First-principles data

h-BN-like Al0.67Sc0.33N with 6.25% Hf and 2.08% compensating vacancies on the cation sublattice, constrained to be planar (unstressed, disorder represented by a single Al28Sc16Hf3N48 quasirandom cell) was studied in DFT (PBEsol) (remark: not checked against measurements), where its ΔE relative to wurtzite equals 18.4 meV per formula unit.

Within r2SCAN meta-GGA, planar-constrained hexagonal h-Al0.83Sc0.17N with 8.33% of the cations replaced by La (unstressed, disorder represented by a single Al36Sc8La4N48 quasirandom cell) (remark: not checked against measurements) is found to have a ΔE relative to wurtzite of 218.1 meV per formula unit.

Within HSE06 on r²SCAN+rVV10 geometries, cubic rocksalt (B1) Ga0.75Sc0.25N with 12.5% indium substitution on the cation sublattice (unstressed, disorder represented by a single Ga30Sc12In6N48 quasirandom cell) (remark: the same calculation in r2SCAN+rVV10 missed its lab check) is found to have a ΔE relative to wurtzite of 509.8 meV per formula unit.

Within HSE06 on r²SCAN+rVV10 geometries, rs-AlN with 25 cation% Mg and 25 cation% Hf (unstressed, disorder represented by a single Al24Mg12Hf12N48 quasirandom cell) (remark: the same calculation in r2SCAN+rVV10 missed its lab check) is found to have a ΔE relative to wurtzite of 25.7 meV per formula unit.